{"formula": "Mo2CoNiSi8", "sg": "P2/m", "case": "at 4 GPa", "xc": "PBE", "largest Mo–ligand distance in the first coordination shell [Å]": 2.727, "volume change [%]": -2.323}
{"formula": "Na3As", "sg": "Fm-3m", "xc": "HSE03", "calculated minimum direct band gap [eV]": 0.702}